r2SCAN+rVV10 run on PtTl2 intermetallic (space group Fm-3m, cubic) finished: ρ = 13.91 g/cm³, formation energy with respect to competing phases = 19 meV per atom, cohesive energy of the solid = 3.72 eV per atom, Fermi-level density of states = 0.35 per eV per atom
DFT-r2SCAN run on potassium sodium aluminum oxide K2NaAlO3 (space group Cmme, orthorhombic) finished: ρ = 2.76 g/cm³, formation energy with respect to competing phases = -23 meV per atom, cohesive energy of the solid = 4.34 eV per atom
r2SCAN+rVV10 run on sodium yttrium chloride Na3YCl6 (space group C2, monoclinic) finished: ρ = 2.38 g/cm³, cohesive energy of the solid = 3.92 eV per atom
DFT-r2SCAN run on GdPd2Cu3 (space group Imm2) finished: ρ = 9.83 g/cm³, formation energy with respect to competing phases = 47 meV per atom, cohesive energy of the solid = 4.38 eV per atom, Fermi-level density of states = 0.26 per eV per atom
DFT-PBE run on cesium titanium selenide CsTi2Se4 (space group R-3m, rhombohedral) finished: ρ = 4.46 g/cm³, formation energy with respect to competing phases = -26 meV per atom, cohesive energy of the solid = 4.36 eV per atom, Fermi-level density of states = 0.55 per eV per atom
r2SCAN+rVV10 run on yttrium palladium sulfide YPd3S4 (space group Pm-3n, cubic) finished: ρ = 6.07 g/cm³, formation energy with respect to competing phases = 3 meV per atom, cohesive energy of the solid = 4.80 eV per atom, Fermi-level density of states = 0.43 per eV per atom
r2SCAN+rVV10 run on α-Al2O3 (space group R-3c) finished: ρ = 4.00 g/cm³, formation energy with respect to competing phases = -321 meV per atom, cohesive energy of the solid = 6.58 eV per atom; vs experimental value: density 4 g/cm³ (hexagonal), cohesive energy 6.38 eV per atom (rhombohedral, atomization enthalpy at 298 K, thermochemical cycle)
DFT-r2SCAN run on silver cadmium indium sulfide AgCdInS3 (space group P2_1, monoclinic) finished: ρ = 4.79 g/cm³, formation energy with respect to competing phases = 1 meV per atom, cohesive energy of the solid = 3.19 eV per atom
DFT-r2SCAN run on actinium thorium oxide Ac2ThO5 (space group R-3m, rhombohedral) finished: ρ = 9.39 g/cm³, formation energy with respect to competing phases = 14 meV per atom, cohesive energy of the solid = 7.21 eV per atom
DFT-r2SCAN run on Hf2Ge3Sb (space group P21/m) finished: ρ = 9.74 g/cm³, formation energy with respect to competing phases = 91 meV per atom, cohesive energy of the solid = 4.90 eV per atom, Fermi-level density of states = 0.27 per eV per atom
r2SCAN+rVV10 run on Hf2Ga (space group I4/mcm) finished: ρ = 12.19 g/cm³, formation energy with respect to competing phases = -12 meV per atom, cohesive energy of the solid = 5.95 eV per atom, Fermi-level density of states = 0.81 per eV per atom
DFT-PBE run on La2Th4Tc9Os3 (space group R-3m) finished: ρ = 12.59 g/cm³, formation energy with respect to competing phases = 38 meV per atom, cohesive energy of the solid = 6.82 eV per atom, Fermi-level density of states = 1.10 per eV per atom
BEEF-vdW run on LaPtGa intermetallic (space group P-62m, hexagonal) finished: ρ = 9.92 g/cm³, Fermi-level density of states = 0.78 per eV per atom
DFT-r2SCAN run on ScPt2Al (space group Fm-3m) finished: ρ = 11.98 g/cm³, formation energy with respect to competing phases = 80 meV per atom, cohesive energy of the solid = 5.93 eV per atom, Fermi-level density of states = 0.42 per eV per atom
DFT-r2SCAN run on Ba3Sc4O9 (space group R-3m) finished: ρ = 5.31 g/cm³, formation energy with respect to competing phases = -14 meV per atom
DFT-r2SCAN run on chromium iron antimonide CrFeSb4 (space group P2/m, monoclinic) finished: ρ = 7.49 g/cm³, formation energy with respect to competing phases = 70 meV per atom, cohesive energy of the solid = 3.03 eV per atom, Fermi-level density of states = 0.53 per eV per atom
DFT-r2SCAN run on gold rhodium fluoride AuRhF6 (space group R-3, rhombohedral) finished: ρ = 6.60 g/cm³, formation energy with respect to competing phases = 51 meV per atom, cohesive energy of the solid = 3.20 eV per atom
r2SCAN+rVV10 run on copper iodide CuI (space group P4_2/mnm, tetragonal) finished: ρ = 5.83 g/cm³, formation energy with respect to competing phases = 51 meV per atom, cohesive energy of the solid = 2.94 eV per atom; vs experimental value: CuI (F-43m): density 5.62 g/cm³ (288 to 298 K), cohesive energy 2.65 eV per atom
DFT-PBEsol run on actinium beryllium silicide AcBeSi (space group I4_1md, tetragonal) finished: ρ = 6.81 g/cm³, Fermi-level density of states = 0.76 per eV per atom
DFT-r2SCAN run on BaSrPtHg intermetallic (space group F-43m, cubic) finished: ρ = 8.73 g/cm³, formation energy with respect to competing phases = 124 meV per atom, cohesive energy of the solid = 3.12 eV per atom, Fermi-level density of states = 0.68 per eV per atom
DFT-r2SCAN run on KH3F4 (space group R3) finished: ρ = 1.82 g/cm³, formation energy with respect to competing phases = 33 meV per atom, cohesive energy of the solid = 3.47 eV per atom
DFT-r2SCAN run on LiMgRhSn intermetallic (space group F-43m, cubic) finished: ρ = 6.49 g/cm³, cohesive energy of the solid = 3.55 eV per atom, Fermi-level density of states = 0.394 per eV per atom
DFT-r2SCAN run on Li11Ir7Pt4Ga22 (space group R-3m) finished: ρ = 10.03 g/cm³, formation energy with respect to competing phases = 58 meV per atom, cohesive energy of the solid = 3.99 eV per atom, Fermi-level density of states = 0.30 per eV per atom
DFT-r2SCAN run on NiAs-type BiNi finished: ρ = 11.56 g/cm³, formation energy with respect to competing phases = 24 meV per atom, cohesive energy of the solid = 3.44 eV per atom, Fermi-level density of states = 0.63 per eV per atom